| compound | space group | case | theory | remark | result |
|---|---|---|---|---|---|
| gaseous Cu(dmae) | - | name: (2-dimethylaminoethoxo)copper | ωB97M-V//ωB97X-D3(BJ) | not checked against measurements | adiabatic EA 0.36 eV |
| beta-Ga₂O₃ | C2/m | Ga-site Ag (Ag_Ga), charge 0, spin 1, on the Ga site with 6 O at a mean 2.00 Å, about Cs symmetry, nucleus: O with 3 Ga at 1.87 to 2.08 Å and 1 Ag at 2.12 Å, 2.12 Å from the atom with the most spin | HSE06 | - | ¹⁷O A_iso -31.2 MHz; axial component of the ¹⁷O hyperfine tensor, (A∥ − A_iso)/2 -16.3 MHz; C_Q(¹⁷O) 2.06 MHz; quadrupole asymmetry parameter 0.74; local spin population from Voronoi analysis 0.185 electrons; N_s↑ − N_s↓ in the atom's PAW sphere 0.009 electrons |
| wurtzite ZnO | P63mc | Cu on Zn's site next to N on O's site, charge 0, Cs symmetry | r²SCAN | - | bond length r(N–Cu) in the defect centre 1.839 Å; total spin moment m_spin 2 μB |
| HfN | Fm-3m | Bi diffusion by exchange with a vacancy, N-site substitutional–vacancy pair, vacancy also on the N site | r²SCAN | this method missed its lab check | Q at fixed vacancy concentration 2.68 eV |
| Ru(0001)-(2×2) with 0.25 ML of O in hcp sites | - | Hf atom (bonded to O and 11 C, and to O of the surface) of intact adsorbed Hf(MeCp)2Me(OMe), at a coverage of 0.57/nm² | PBEsol ΔSCF on r2SCAN+rVV10 geometries | not checked against measurements; at best metastable, as a reacted form is lower; less sure for a transition metal in a compound | core-level Hf 4f7/2 binding-energy shift (relative to Hf bonded to O and 11 C in gaseous Hf(MeCp)2Me(OMe), after adding the adsorbate-free surface's work function) 0.30 eV |
| rutile SnO₂ | P4₂/mnm | Sn-site vanadium, total magnetic moment 0 μB for q = +1 and 1 μB for q = 0 | HISS | such values missed their lab check | free-to-bound emission linewidth at 0 K (electron capture in charge state +1) 0.59 eV |
| alpha-Al₂O₃ | - | La-Ca pair (La_Al–Ca_Al), charge 0, spin 1/2, about C1 symmetry, nucleus: Al with 6 O at 1.80 to 1.99 Å, 1.96 Å from the atom with the most spin | r2SCAN on HSE06 geometries | - | e²qQ/h of ²⁷Al 3.85 MHz; local spin population from Voronoi analysis -0.007 electrons |
| ordered Mg₀.₁₂₅Zn₀.₈₇₅Se | F-43m | Zn-site As (As_Zn), chemically ordered alloy, 4b site, 4 Se neighbors, mean bond length 2.47 Å | DD-RSH-CAM | a charge may not be stable | most positive stable charge state 3 e |
| substitutional C on an O site with added H near the amorphous SiO₂/amorphous InGaZnO₄ interface | - | in the amorphous InGaZnO₄, 1.7 Å away from interface 1 | HISS | one site in one model; includes a wider rearrangement of the stack; the passivant doesn't stay bonded at the defect; not checked against measurements | dissociation energy for release of a free H atom, defect charge q = +3 in both initial and final states 3.50 eV |
| decomposition of adsorbed CCCHCHCO to adsorbed CHCHCC and adsorbed CO on the Ir(100) surface | - | - | harmonic transition-state theory on RPBE//rev-vdW-DF2 | - | log10 of the forward rate constant in s⁻¹ at 200 °C 9.9; log10 of the forward rate constant in s⁻¹ at 300 °C 10.5; log10 of the forward rate constant in s⁻¹ at 400 °C 10.9; log10 of the reverse rate constant in s⁻¹ at 300 °C, per site at unit coverages 0.8 |
| hafnon (HfSiO₄) | - | Si-P pair (Si_Hf–P_Si), energetically preferred configuration in each charge state | HSE06 | the supercell may bias an open shell's anisotropy; not checked against measurements | P_min (q = 0), lowest principal value of the elastic dipole tensor P_ij (P > 0 for expansion) -7.2 eV; second-largest principal component of the elastic dipole tensor for charge state 0 (positive if the defect expands the lattice) -2.2 eV; largest eigenvalue of the defect force-dipole tensor at charge 0 (positive when the defect expands the lattice) 4.8 eV |
| monoclinic As₂Te₃ | - | As-site Pb (Pb_As), Wyckoff letter i, multiplicity 4, first shell of 3 Te, mean neighbour distance 2.67 Å, atoms exchanged with the pure elements | rev-vdW-DF2 with HSE06 band edges | not checked against measurements | formation energy with the Fermi level at midgap -0.38 eV; stable charge state q at midgap E_F -1 e |
| zinc-blende GaAs | F-43m | interstitial Pt, charge +1, spin 1/2, about C1 symmetry, nucleus: As with 4 Ga at 2.45 to 2.46 Å, 3.77 Å from the atom with the most spin | PBEsol on HSE06 geometries | rough, as it's sensitive to the k-mesh | C_Q(⁷⁵As) 7.09 MHz |
| N on O's site near the interface of amorphous Al2O3 on amorphous InGaZnO4 | - | 5.2 Å into the amorphous Al2O3 from interface 2, at a site bonded to 3 Al | r²SCAN | one site in one model; a nearby site is lower; a lower state of another sort isn't counted; includes a wider rearrangement of the stack; not converged with the cell's size; an unsure charge correction; the same calculation in HSE06 missed its lab check | effective correlation energy U (negative for negative-U behavior), charge state +4 1.64 eV; effective correlation energy U (negative for negative-U behavior), charge state +3 -1.19 eV |
| Ru(C6H6)(chd) adsorbed on Al-terminated RuAl(100) precovered with 14.9 Al per nm² | - | 1.61 nm² cell, chd: 1,3-cyclohexadiene | optB88-vdW//rev-vdW-DF2 | the same calculation in rev-vdW-DF2 missed its lab check on clean surfaces; the layer is metastable | adsorption energy, with more negative values meaning stronger binding -0.97 eV; E_ads − E_ads(clean surface), positive if weaker -0.22 eV |
| a bilayer of GaSe-type Ga2SSe (S-Ga-Ga-Se from the bottom) on SnS2 in AbC BaaB stacking | - | sites lettered from the bottom, anions in capitals, strained to a common lattice | HSE06 on r2SCAN+rVV10 geometries | not checked against measurements | highest valence-band energy minus the top-side vacuum energy, at 0.24 of the way from the Γ point to the K point -6.381 eV; VBM weight on layer 1 from the bottom 7 %; VBM weight on layer 2 from the bottom 93 %; E_CBM(M) − E_vac (top side) -4.771 eV; wavefunction weight on layer 1 from the bottom at the conduction band edge E_c 99 %; wavefunction weight on layer 2 from the bottom at the conduction band edge E_c 1 % |
| polar orthorhombic HfO₂ | Pca2₁ | vacancy-Y pair (Vac_O–Y_Hf), charge state +2, total spin 1/2, O site with CN = 3 (avg. O–Hf 2.10 Å), point group ≈ C1 | r2SCAN on HSE06 geometries | the electron may be partly the host's own | total net spin on hafnium atoms -0.03 electrons; total net spin on oxygen atoms 1.03 electrons; total net spin on yttrium atoms 0.00 electrons |
| HfC | Fm-3m | interstitial Mo (Moᵢ) | PBEsol on r2SCAN geometries | not checked against measurements | heat of solution of Mo from bulk molybdenum 9.97 eV |
| the gas-phase protolysis SiHF3 + H2 → SiH2F2 + HF | - | - | ωB97M-V//ωB97X-D3(BJ) | - | Eckart tunneling correction factor for the highest transition state at 100 °C 2.2; Eckart tunneling correction factor for the highest transition state at 200 °C 1.6; Eckart tunneling correction factor for the highest transition state at 300 °C 1.4; Eckart tunneling correction factor for the highest transition state at 400 °C 1.3 |
| product complex of the gas-phase protolysis W((CH3)3CN)2(N(CH3)2)2 + CH3OH → W((CH3)3CN)2(N(CH3)2)(CH3O) + HN(CH3)2 | - | 2S+1 = 1 | ωB97X-D3(BJ) | - | r(W–N) of the scissile bond 2.45 Å; Mayer bond order (MBO) of the W–N bond cleaved during the reaction 0.29; r(H–O) of the scissile bond 3.53 Å; Mayer bond order (MBO) of the H–O bond cleaved during the reaction 0.00; d(W–O) for the bond formed by the reaction 1.96 Å; MBO(W–O) for the bond formed during the reaction 0.89 |
| O2 adsorbed on Si/Ti-terminated C54-TiSi2(131) (axes a < b < c) | - | - | RPBE//rev-vdW-DF2 | the same calculation in rev-vdW-DF2 missed its lab check on binding energies; some starts fell apart, so it may be short-lived | free energy of adsorption with harmonic vibrational contributions at 200 °C and 10 Pa -1.28 eV; free energy of adsorption with harmonic vibrational contributions at 300 °C and 10 Pa -1.04 eV; free energy of adsorption with harmonic vibrational contributions at 400 °C and 10 Pa -0.79 eV |
| amorphous indium gallium oxide with an atomic In:Ga ratio of 2:1 | - | O atom (of a hydroxyl; neighbours In at 2.26 Å (which has 6 O), In at 2.32 Å (6 O); H at 0.973 Å; 0.97 Å from the defect) at interstitial H (charge +1; as a hydroxyl; nearest metals In at 2.5 Å, Ga at 2.6 Å, In at 2.6 Å, Ga at 2.8 Å and In at 2.8 Å) | HSE06 on r2SCAN geometries | such values missed their lab check; a learned potential made the glass | ¹⁷O quadrupolar coupling constant C_Q -6.14 MHz; η (EFG) 0.21 |
| InGaZnO₄ in the amorphous phase | - | O atom (bonded to 1 In, 1 Ga and 1 Zn; 2.15 Å from the defect) at interstitial H (charge -1; as a hydroxyl; nearest metals Ga at 2.6 Å, Ga at 2.7 Å, In at 2.9 Å, Ga at 3.0 Å and Ga at 3.4 Å) | LAK on r2SCAN geometries | such values missed their lab check; a learned potential made the glass; metals trap two of the electrons, and in HSE06 such forms are almost never as stable as charge +1; includes a lasting rearrangement of the glass; the sign means little, as η is near 1 | ¹⁷O quadrupolar coupling constant C_Q -5.27 MHz |
| 2H-MoS₂ | - | Ti-N pair (Ti_Mo–N_S), 2H, expt. lattice constants, q = -1, Cs defect symmetry | r²SCAN | - | bond length r(N–Ti) in the defect centre 1.964 Å; total spin moment m_spin 0 μB |